Calculated properties

distorted cubic TaN(100) without adsorbates, surface Ta atom (bonded to 5 N, and to O of the adsorbate; 0.1 Å below the adsorbate-free surface's top heavy atom; Ta-N 1.96 to 2.72 Å, Ta-adsorbate O 1.92 Å) beside reacted O3 (split into 3 × O (on Ta)), adsorbate coverage of 0.65 per nm² by RPBE ΔSCF on r2SCAN+rVV10 geometries (remark: its lab check passed, but had no case like this; the thin slab distorts; the surface is metastable, as it has a lower form; the slab is probably too thin, so it may be 0.4 eV off; other products may be lower) -> Ta 4f7/2 BE shift from the substrate signal 0.17 eV